Computed values

DFT (r2SCAN) predicts that V3OsN in Pm-3m has a shear modulus G of 81 GPa and a modulus of elasticity of 221 GPa. DFT (PBEsol) predicts that Sc2Ti2MoIn in P4/mmm, tetragonal has a shear modulus G of 33 GPa and a modulus of elasticity of 90 GPa. DFT (r2SCAN) predicts that Ag6ZnSi in P-6m2, hexagonal has a shear modulus G of 16 GPa and a modulus of elasticity of 47 GPa. r2SCAN+U gives FeAlBP3O12 in P63, hexagonal a shear modulus G of 54 GPa and a modulus of elasticity of 134 GPa. r2SCAN+U predicts that Pb7Mn4O15 in Pc, monoclinic has a shear modulus G of 28 GPa and a modulus of elasticity of 73 GPa. DFT (PBEsol) gives Y2Cu3Zn8Al6 in R-3m a shear modulus G of 68 GPa and a modulus of elasticity of 168 GPa. r2SCAN+rVV10 gives PdS in P42/mmc, tetragonal a shear modulus G of 20 GPa and a modulus of elasticity of 56 GPa. DFT (r2SCAN) gives TiV2O7 in Pa-3 a shear modulus G of 39 GPa and a modulus of elasticity of 98 GPa. r2SCAN+rVV10 gives AuAlTe2 in I-42d, tetragonal a shear modulus G of 20 GPa and a modulus of elasticity of 54 GPa. r2SCAN+rVV10 predicts that Sn4Si2TeSe2S5 in P1, triclinic has a shear modulus G of 12 GPa and a modulus of elasticity of 30 GPa. DFT (r2SCAN) predicts that Ta4Be2C5 in P-3m1, trigonal has a shear modulus G of 229 GPa and a modulus of elasticity of 550 GPa. r2SCAN+U gives AgFeGe2O6 in C2/c a shear modulus G of 50 GPa and a modulus of elasticity of 130 GPa. r2SCAN+rVV10 gives K2HfReO6 in Fm-3m, cubic a shear modulus G of 121 GPa and a modulus of elasticity of 300 GPa. DFT (r2SCAN) predicts that Pb4Sn2TaAsO13 in Pc, monoclinic has a shear modulus G of 78 GPa and a modulus of elasticity of 198 GPa. DFT (r2SCAN) predicts that InSn5Te4 in I4/mmm, tetragonal has a shear modulus G of 15 GPa and a modulus of elasticity of 41 GPa. DFT (r2SCAN) gives BiMg2GaO6 in R3 a shear modulus G of 86 GPa and a modulus of elasticity of 219 GPa. r2SCAN+rVV10 gives Li2IrSb in F-43m, cubic a shear modulus G of 38 GPa and a modulus of elasticity of 103 GPa. DFT (r2SCAN) predicts that ScGeSe3 in R-3, rhombohedral has a shear modulus G of 15 GPa and a modulus of elasticity of 37 GPa. r2SCAN+rVV10 predicts that ZrSnGe2Se6 in P312, trigonal has a shear modulus G of 15 GPa and a modulus of elasticity of 38 GPa. DFT (r2SCAN) gives ilmenite-type MgSnO3 a shear modulus G of 85 GPa and a modulus of elasticity of 216 GPa. r2SCAN+rVV10 gives SiS2 in P42/nmc, tetragonal a shear modulus G of 23 GPa and a modulus of elasticity of 56 GPa. DFT (r2SCAN) predicts that Na2LiMgB6C6 in Cm has a shear modulus G of 78 GPa and a modulus of elasticity of 196 GPa. DFT (r2SCAN) predicts that SrLaAlTiO6 in F-43m, cubic has a shear modulus G of 125 GPa and a modulus of elasticity of 310 GPa. DFT (r2SCAN) gives Ga2OF4 in P-3c1 a shear modulus G of 59 GPa and a modulus of elasticity of 145 GPa. DFT (r2SCAN) predicts that KB3Se5 in Pna21, orthorhombic has a shear modulus G of 15 GPa and a modulus of elasticity of 37 GPa. r2SCAN+rVV10 predicts that Al5Se8 in F-43m, cubic has a shear modulus G of 15 GPa and a modulus of elasticity of 41 GPa. DFT (r2SCAN) predicts that LuCuZnAsP in P3m1, trigonal has a shear modulus G of 50 GPa and a modulus of elasticity of 128 GPa. DFT (r2SCAN) predicts that TiNbN2 in R-3m, rhombohedral has a shear modulus G of 169 GPa and a modulus of elasticity of 429 GPa. r2SCAN+U gives TlCuO in C2/c a shear modulus G of 5 GPa and a modulus of elasticity of 15 GPa. DFT (PBEsol) predicts that A15 Mo3Ir has a shear modulus G of 118 GPa and a modulus of elasticity of 315 GPa. DFT (r2SCAN) gives ScTa2N3 in R-3m, rhombohedral a shear modulus G of 221 GPa and a modulus of elasticity of 538 GPa. r2SCAN+rVV10 predicts that AlSi8As in Pmn21, orthorhombic has a shear modulus G of 62 GPa and a modulus of elasticity of 151 GPa.